r2SCAN+rVV10 shifted to the HSE06 gap predicts that CsYSeS [P3̄m1, trigonal] has a photon energy at which the direct absorption coefficient reaches 1 μm⁻¹ of 3.42 eV, a computed onset–gap separation (E_onset − E_gap) of 0.86 eV, a photon energy at which the direct absorption coefficient reaches 10 μm⁻¹ of 3.66 eV, a 589 nm absorption coefficient due to k-conserving transitions of 0.00 per μm and a maximum theoretical PV efficiency for a 0.5-micrometer-thick absorber (direct absorption only) of 1.1 %. r2SCAN+rVV10 shifted to the HSE06 gap gives Fr₂PaOCl₅ [I4mm, tetragonal] a photon energy at which the direct absorption coefficient reaches 1 μm⁻¹ of 5.46 eV, a computed onset–gap separation (E_onset − E_gap) of 0.21 eV, a photon energy at which the direct absorption coefficient reaches 10 μm⁻¹ of 5.71 eV, a 589 nm absorption coefficient due to k-conserving transitions of 0.00 per μm and a maximum theoretical PV efficiency for a 0.5-micrometer-thick absorber (direct absorption only) of 0.0 %.